Computed values

compound  system  theory  result
rhombohedral BaBiO₃  Ta_Ba, 1/8 substitution  rev-vdW-DF2  calculated widest gap near the Fermi level 0.512 eV; calculated gap between filled and empty levels 0.000 eV
MoSi₂  (101) surface slab, ~12 Å thick, outermost Si replaced by Ge  HSE06 hybrid DFT  work function 5.0 eV